Computed values

CaYS2 (P4/mmm) by MACE-MPA-0 (machine-learned potential) => bulk modulus 74 GPa
LuGdO₃ (P3m1), (1,1) superlattice by r²SCAN => bulk modulus 153 GPa
Zn₂Ni₂SrBaSi₂Ge₂ (C222), (1,1) superlattice by PET-OMat-S (machine-learned potential) => bulk modulus 68 GPa
SnNi₆Sb (P-3m1), (2,2) superlattice by PET-OMat-S (machine-learned potential) => bulk modulus 168 GPa
PdPt2NiSiGe (P3m1), 1 + 1 superlattice by MACE-MPA-0 (machine-learned potential) => bulk modulus 152 GPa
W₂TiTa (P4/mmm), (1,1) superlattice by PBEsol => bulk modulus 234 GPa
SnInAu₂ (P-6m2), (3,3) superlattice by PBEsol (remark: doubtful: differences from other cells or methods may come from unequal k-meshes, smearings or other settings) => bulk modulus 90 GPa
Nb₂TaSiGe (Cmmm), (2,2) superlattice by PET-MAD-S 1.6 (machine-learned potential) => bulk modulus 171 GPa